Calculated properties

CCSD(T)//ωB97X-D3(BJ) run on metathesis reaction SnH3Cl + BH3 → SnH4 + BH2Cl in the gas phase (remark: not checked against measurements) finished: ΔH_r(T = 298 K) = -13.6 kJ/mol
CCSD(T)//ωB97X-D3(BJ) run on metathesis reaction SiCl3CH2CH3 + Zn(C2H5)2 → SiCl2(CH2CH3)2 + Zn(C2H5)Cl in the gas phase (remark: not checked against measurements) finished: ΔH_r(T = 298 K) = -82.5 kJ/mol
ωB97M-V//ωB97X-D3(BJ) run on the gas-phase reaction Ru(acac)2(CO)2 + C6H5OH → Ru(OC6H5)(acac)(CO)2 + Hacac, second reactant: a molecular model of a phenolic hydroxyl; surface modeled: an oxidised carbon mask, or a resist; Hacac: acetylacetone (enol), acac: acetylacetonate (remark: not checked against measurements; the new group bends back onto the metal, which a surface may not allow) finished: ΔH_r(T = 298 K) = 113.3 kJ/mol, Gibbs free energy change for the reaction at 100 °C and 1 bar = 108.5 kJ/mol, Gibbs free energy change for the reaction at 200 °C and 1 bar = 107.3 kJ/mol, Gibbs free energy change for the reaction at 300 °C and 1 bar = 106.1 kJ/mol, Gibbs free energy change for the reaction at 400 °C and 1 bar = 104.9 kJ/mol
r2SCAN-D4//ωB97X-D3(BJ) run on gas-phase protolysis Sc(Me-amd)Cp2 + HCl → Sc(Me-amd)CpCl + CpH, Me-amd: N,N'-dimethylacetamidinate (remark: the same calculation in ωB97M-V missed its lab check on transition metals' reaction enthalpies) finished: ΔH_r(T = 298 K) = -30.1 kJ/mol